Computed values

Rh3Ni7 [C2/m]
functional: MACE-MPA-0 (machine-learned potential)
incompressibility: 213 GPa

CsCl-type strontium sulfide
functional: v2-sregTM
directionally averaged hole effective mass (harmonic mean): 0.456 mₑ

PdRb<sub>2</sub>SSe [Cm]
functional: PET-MAD-S 1.6 (machine-learned potential)
transverse elastic wave velocity in the polycrystal: 1.912 km s⁻¹
θ<sub>D</sub> from elastic constants: 209.3 K

intermetallic Sr<sub>4</sub>RhAg<sub>3</sub> [R-3m]
functional: optB86b-vdW
theoretical energy gap: 0.00 eV

magnesium lead tin selenide Mg<sub>2</sub>Pb<sub>2</sub>SnSe<sub>5</sub> [I4/mmm]
functional: PBEsol
heat of formation: -0.74 eV atom⁻¹

zirconium niobium oxide ZrNbO<sub>4</sub> [Pmmm]
functional: r2SCAN
theoretical density: 5.541 g/cm3
mean nearest-neighbor separation: 2.056 Å
lattice parameter along the a axis: 3.142 Å
unit cell dimension b: 6.872 Å
lattice parameter c: 6.887 Å
average distance from the Nb site to its 6 nearest neighbors: 2.071 Å

copper gallium telluride CuGa<sub>2</sub>Te<sub>4</sub> [P-42m]
functional: LDA
frequency of the lowest Γ-point optical mode (negative values denote imaginary frequencies): 56.36 1/cm

antimony telluride [R-3c]
functional: r2SCAN
heat of formation: -0.02 eV atom⁻¹
experimental value: Sb2Te3 (R-3m): formation enthalpy = -0.1171 eV/atom (273 K, metal solution calorimetry)

intermetallic Ti<sub>2</sub>RuNiBi<sub>2</sub> [I-42d]
functional: r2SCAN
cell volume per atom: 19.3 Å³/atom

cesium indium fluoride Cs<sub>3</sub>InF<sub>6</sub> [I4/mmm], on the lattice of Cs3TlF6
functional: r2SCAN
mean nearest-neighbor separation: 2.352 Å
average distance from the In site to its 6 nearest neighbors: 2.101 Å

ordered Mg<sub>0.5</sub>Cd<sub>0.5</sub>S [P3m1], on the lattice of MgZnS2
functional: LDA
remark: without LO-TO splitting
maximum zone-center phonon frequency (no LO-TO splitting): 422 1/cm

PbSrHf2O6 [P4/mmm], at 6 GPa
functional: PBEsol0
theoretical energy gap: 5.28 eV

sodium indium hafnium fluoride NaInHfF<sub>6</sub> [P312], +3% biaxial strain in the (10-10) plane, other dimensions held
functional: PBEsol
theoretical minimum direct energy gap: 4.411 eV

Ba2SrFe3O9 [P-3m1]
functional: r2SCAN
remark: doubtful: the cell's symmetry or starting geometry may have kept it from a lower structure
near-Fermi-level density of states (DOS, window half-width ≈ 0.4 eV): 0.158 states/eV per atom

intermetallic TiRh [P4/mmm]
functional: r2SCAN
near-Fermi-level density of states (DOS, window half-width ≈ 0.2 eV): 1.162 states/eV per atom
mean magnitude of the group velocity on the Fermi surface: 3.702 10⁵ m/s

Au<sub>2</sub>Pd<sub>10</sub>SeS [I4/mmm], +1% uniaxial strain along [001]
functional: r2SCAN
cell volume per atom: 16.0 Å³/atom